First-principles data

Calculations on the gas-phase dissociative ionization e⁻ + HfCp(OH) → Hf(OH) + Cp⁺ + 2 e⁻ with PBE0-D3(BJ)//ωB97X-D3(BJ) (remark: not checked against measurements) yield a thermochemical threshold energy at 0 K of 12.57 eV.
With transition-state theory on rev-vdW-DF2//r2SCAN+rVV10, we obtain for tetrakis(tert-butoxo)hafnium adsorbed on a full inhibitor layer of (dimethylamino)trimethylsilane (bound by SiMe3(NMe2) → SiC5H14N* + ½ H2; 2.0 per nm²), less one molecule per cell, on bare (110) face of tungsten (1.48 nm² periodic slab model) (remark: not checked against measurements; with estimated vibrations) a Arrhenius activation energy of molecular desorption (250 °C) of 1.02 eV, a log10 of the rate constant of molecular desorption in s⁻¹ (150 °C) of 8.6, a log10 of the rate constant of molecular desorption in s⁻¹ (250 °C) of 11.0 and a log10 of the rate constant of molecular desorption in s⁻¹ (350 °C) of 12.5.
With RPBE//rev-vdW-DF2, we obtain for ligand detachment from adsorbed Ir(cyclo[C(CH2)CHCHCHCH])(cod) to form Ir(cod)* and cyclo[C(CH2)CHCHCHCH]* on Ir(211) (cod: 1,5-cyclooctadiene) an activation barrier from the adsorbed reactant of 0.25 eV.
Calculations on CH2CH(C)O adsorbed on Mo(111) with r2SCAN+rVV10//rev-vdW-DF2 (remark: the same calculation in rev-vdW-DF2 missed its lab check) yield a formation energy (against CH4(g), H2O(g) and H2(g)) of 1.90 eV.
With r2SCAN + Boltzmann transport with a constant mean free path, we obtain for RuHfSi in No. 46 (r2SCAN-optimized geometry with lattice parameters c < a < b) (remark: this method missed its lab check; so anisotropic that a polycrystal's value can lie far from the mean) an ordinary weak-field Hall coefficient at 295 K (negative if electron-like) (field along a) of 14.8 ×10⁻¹⁰ m³/C, an ordinary weak-field Hall coefficient at 295 K (negative if electron-like) (field along b) of 3.70 ×10⁻¹⁰ m³/C, an ordinary weak-field Hall coefficient at 295 K (negative if electron-like) (field along c) of -0.102 ×10⁻¹⁰ m³/C and an ordinary weak-field Hall coefficient at 295 K (negative if electron-like) (averaged over directions) of 6.12 ×10⁻¹⁰ m³/C.
With rev-vdW-DF2, we obtain for the surface reaction SiFCH3_ads → CH3_ads + SiF_ads at the Ni/Si-terminated (111) surface of NiSi (remark: not checked against measurements) a reaction energy (each species adsorbed separately) of -0.71 eV.
With r2SCAN meta-GGA, we obtain for the Σ3 (112) symmetric tilt grain boundary about the [1-10] axis in CsCl-type NiAl, with Mo substituting for Al (segregant areal density 2.49 nm^-2) a shortest Mo-Ni distance of 2.48 Å, a shortest Mo-Al distance of 2.55 Å, a Bader charge of the Mo solute of 0.06 e and an expansion normal to the boundary, relative to the clean one of 0.06 Å.
Calculations on an O atom (neighbours Ga at 1.84 Å (which has 3 O), In at 2.14 Å (6 O), In at 2.28 Å (6 O); 2.87 Å from the defect) at an O vacancy (charge +1; the missing O was bonded to 2 Ga and 1 Zn; nearest metals Ga at 1.8 Å, Ga at 1.8 Å, Zn at 2.4 Å, Ga at 3.9 Å and In at 3.9 Å) in amorphous InGaZnO4 with r2SCAN meta-GGA (remark: a learned potential made the glass; this form is never the stable one in HSE06) yield a net s spin on the atom (in its PAW sphere) of 0.004 electrons and a net p spin on the atom (in its PAW sphere) of 0.075 electrons.
With HISS, we obtain for O-site N in amorphous Ga-Zn mixed oxide ([Ga]:[Zn] = 1:1) (O site, pre-defect bonds 1.80/1.83 Å to Ga and 1.95 Å to Zn, EF = EC, vs. ½N2 and ½O2) (remark: a learned potential made the glass; not checked against measurements, and a related check on crystals missed; a single hole may be bound too weakly; one site in one model) a formation energy (charge 0) of 4.68 eV.
With PBEsol ΔSCF on r2SCAN+rVV10 geometries, we obtain for a B atom (in B2H6; bonded to 3 H, and to Si and Ti of the surface) of reacted B2H6 (rearranged) on pristine C54 TiSi2(001) (surface coverage 0.64 nm⁻²) (remark: not checked against measurements; the thin slab distorts; the surface is metastable, as it has a lower form; other products may be lower) a core-level B 1s binding-energy shift (relative to B bonded to 4 H and B in gaseous B2H6, after adding the adsorbate-free surface's work function) of -4.08 eV.
Calculations on an O atom (neighbours Zn at 1.97 Å (which has 3 O), Zn at 1.99 Å (4 O), Zn at 2.00 Å (4 O), In at 2.33 Å (6 O); 2.31 Å from the defect) at an O vacancy (charge +1; the missing O was bonded to 4 Zn; nearest metals Zn at 1.8 Å, Zn at 1.8 Å, Zn at 1.9 Å, Zn at 2.1 Å and Ga at 3.4 Å) in amorphous 5:1:6 indium-gallium-zinc oxide with r2SCAN meta-GGA (remark: not checked against measurements; a learned potential made the glass; it may ionize in a larger cell; this form is never the stable one in HSE06) yield an isotropic ¹⁷O hyperfine coupling of -47.2 MHz, a principal ¹⁷O hyperfine value (smallest in size) of -39.9 MHz, a principal ¹⁷O hyperfine value (middle in size) of -40.2 MHz and a principal ¹⁷O hyperfine value (largest in size) of -61.4 MHz.
Calculations on Hf(MeCp)(NH) adsorbed on Hf/N-terminated HfN(100) with rev-vdW-DF2 yield a shortest bond from adsorbate Hf to surface N of 2.12 Å, a shortest bond from adsorbate Hf to surface Hf of 3.07 Å, a shortest bond from adsorbate N to surface Hf of 2.11 Å, a longest Hf-C bond length within the adsorbate of 2.56 Å, a longest C-C bond length within the adsorbate of 1.50 Å and a Hf-N bond length within the adsorbate of 2.01 Å.
With BEEF-vdW on rev-vdW-DF2 geometries, we obtain for an ordered monolayer of the thiol C8H18S (R-SH → RS* + ½ H2, R = octyl) on Ru(0001) (clean surface) (molecular coverage 3.97 nm⁻², 1 per periodic cell) (remark: not checked against measurements) a reaction energy per molecule (from the uncoated surface and the gas, negative if favourable) of -2.23 eV and a work function of the uncoated surface of 5.23 eV.
Calculations on a short-circuited IrAl(110)/Hf0.5Zr0.5O2(001)/IrAl(110) capacitor with a ferroelectric Pca2_1 film (single-domain ordered-alloy film of 8 cation layers, abrupt interfaces, CsCl-type IrAl coherently strained to the film, cubic fluorite as the polarization reference) with PBEsol with a finer k-mesh on r2SCAN+rVV10 geometries (remark: the same calculation in HSE06 missed its lab check) yield an electron barrier (interface that the polarization points away from) of 1.92 eV, an electron barrier (interface that the polarization points toward) of 1.89 eV, a hole barrier (interface that the polarization points away from) of 2.13 eV and a hole barrier (interface that the polarization points toward) of 2.17 eV.
Calculations on H2PO4⁻-assisted hydrolysis of the Si–N bond in Si(NH2)3-N(SiH3)2 (a silicon nitride cluster model) in aqueous solution (extra explicit waters: 3, etchant: 1 M, mechanism: associative) with ωB97M-V/C-PCM//B3LYP-D4 (remark: this method missed its lab check; probably overstates the barrier, as another protonated group would leave first; a lower path may exist; ωB97M-V's Si-N barriers are far below those from measured etch rates) yield a Gibbs energy barrier at 25 °C (largest rise from the reactants or any minimum reached first, even off the path) of 128.2 kJ/mol and a log10 of the Eyring rate per bond in s⁻¹ (25 °C, 1 mol/L of etchant) of -9.7.
With harmonic transition-state theory on rev-vdW-DF2, we obtain for the dissociation of SiHN(C(CH3)(NCH(CH3)2))(CH(CH3)2)* into SiN(C(CH3)(NCH(CH3)2))(CH(CH3)2)* and H* on the Si-terminated CoSi2(111) surface (remark: this method missed its lab check on barriers) a log10 of the forward rate constant in s⁻¹ (200 °C) of 4.0, a log10 of the forward rate constant in s⁻¹ (300 °C) of 5.6, a log10 of the forward rate constant in s⁻¹ (400 °C) of 6.7 and a log10 of the backward rate constant in s⁻¹ (300 °C, per site at unit coverages) of 0.7.
Calculations on wz-ZnO with 6.25% of the O sites vacant and no compensating defects (Zn48O45 periodic cell, no epitaxial constraint, relaxed lattice) with r2SCAN+rVV10 (remark: not checked against measurements) yield an electromechanical coupling kt² of 7.3 %.
With r2SCAN+rVV10, we obtain for Mg(EtCp)2 adsorbed on bare Cu(111) (coverage 0.67 per nm², intact) (remark: this method missed its lab check; at best metastable, as a reacted form is lower in r2SCAN+rVV10) an adsorption energy (negative if bound) of -1.24 eV.
With detailed balance with unit sticking on rev-vdW-DF2, we obtain for adsorbed CH4 on Al/Ir-terminated IrAl(110) (remark: this method missed its lab check on binding energies) a log10 of the desorption rate constant in s⁻¹ (200 °C) of 11.6, a log10 of the desorption rate constant in s⁻¹ (300 °C) of 11.6 and a log10 of the desorption rate constant in s⁻¹ (400 °C) of 11.6.
With B3LYP-D4/C-PCM, we obtain for the first-formed intermediate in the aqueous reaction of HF2⁻ with the HfO2 model cluster Hf(OH)3-OHf(OH)3 that breaks the hafnium–oxygen bond (no further explicit waters, etchant at 1 mol/L, a path on which the metal first binds the new group; at this point: with the bond whole and a new group other than water on the metal) a Hf-O distance (bond to the leaving group) of 1.989 Å, a Hf-F distance (new bond) of 1.997 Å and an angle between the new bond and the bond to the leaving group of 99 degrees.
With r2SCAN meta-GGA, we obtain for polar orthorhombic (Pca21) HfO2 with Dy on 6.25% of the cation sites and compensating vacancies on 1.56% of the O sites (stress-free, one quasi-random Hf30Dy2O63 cell, single domain, axis 1 the long one and 3 along the polarization as counted from fluorite) (remark: not checked against measurements) a piezoelectric constant d33 of -1.6 pm/V, a piezoelectric constant d31 of -3.2 pm/V, a piezoelectric constant d32 of -1.9 pm/V, a piezoelectric constant d15 of -3.2 pm/V, a piezoelectric constant d24 of 6.6 pm/V and a piezoelectric constant d33,f of a clamped film (along c) of -3.17 pm/V.
Calculations on an O vacancy near the interface of amorphous HfO2 on amorphous Al2O3 (1.0 Å into the amorphous Al2O3 from interface 2, at a site bonded to 2 Al + 1 Hf) with HSE06 hybrid DFT (remark: one site in one model; shallow levels aren't counted; a lower structure may be missing) yield a stable charge with the Fermi level at the VBM of amorphous HfO2 of 2 e and a stable charge with the Fermi level at the CBM of amorphous HfO2 of 0.00 e.
With r2SCAN+rVV10, we obtain for (Zn, Ti) co-doped layered hexagonal GaN with 16.7% Zn and 16.7% Ti on the cation sites, layers held flat (zero stress, one Ga32Zn8Ti8N48 special quasirandom structure (SQS)) an effective coordination number of N of 3.8 and a mean bond length of N of 1.970 Å.
Calculations on the reaction SiH4* → SiH3* + H* on Ni-terminated δ-Ni2Si(100) (axes b < a < c) with harmonic transition-state theory on rev-vdW-DF2 (remark: this method missed its lab check on barriers) yield a log10 of the forward rate constant in s⁻¹ (200 °C) of 12.1, a log10 of the forward rate constant in s⁻¹ (300 °C) of 12.2, a log10 of the forward rate constant in s⁻¹ (400 °C) of 12.3, a log10 of the backward rate constant in s⁻¹ (300 °C, per site at unit coverages) of 8.6 and a log10 of the reaction probability per collision from the gas (300 °C) of 0.0.